HSE06//r2SCAN+rVV10 gives the reaction O(surface) + F2(g) → 2 F(surface) + 1/2 O2(g) on α-quartz SiO₂(0001) with 9.7 F per nm², after replacing 1.4 O per nm² by 2 F each (1.44 nm² slab cell) (remark: not checked against measurements) a mean reaction energy (from zero up to this coverage) of -3.85 eV.